Simulation summary

According to DFT-PBEsol, a sheet of Bi3Sb2AsSe3Te6 (remark: doubtful) has an electron affinity χ of 4.77 eV.

At the HSE06@PBE level, a (11-20)-oriented slab of AlO3Y (about 8 Å thick (on the ordered crystal's own axes), with Se for the outermost O) shows an electron affinity χ of 3.83 eV.

According to PBE0@PBE, a sheet of Bi4SeTe5 (space group Pm) (2 layers) (remark: doubtful) has an electron affinity χ of 4.30 eV.

According to DFT-HSE06, a Zr-on-Sn substitution in a sheet of Se2Sn (1 in 12) has an electron affinity χ of 5.26 eV.

According to r2SCAN+rVV10, a freestanding sheet of InSbSe2Te (remark: doubtful) has an electron affinity χ of 4.01 eV.

At the DFT-PBE level, Ga2NP(11-20) surface (space group P3m1) (7.1 Å film) shows an electron affinity χ of 4.31 eV.

According to HSE06@PBE, thortveitite-type As2Cd2O7(110) surface (space group C2/m) (16.7 Å film) has an electron affinity χ of 5.20 eV.

According to DFT-r2SCAN, GeSi2Sn(11-20) surface (space group P3m1) (8.2 Å film, hydrogen-capped) has an electron affinity χ of 3.28 eV.

At the DFT-PBEsol level, As2Ga3P(100) surface (space group Imm2) (7.9 Å film) shows an electron affinity χ of 4.11 eV.

According to DFT-PBE, Ge5Si(010) surface (space group Imm2) (6.0 Å film, hydrogen-capped) has an electron affinity χ of 3.51 eV.

At the DFT-PBE level, Al2As3Ga(100) surface (space group I-4m2) (10.0 Å film) shows an electron affinity χ of 4.37 eV.

According to BLYP+D3(BJ), BrCuTe2(010) surface (space group P21/c) (4.8 Å film) has an electron affinity χ of 5.05 eV.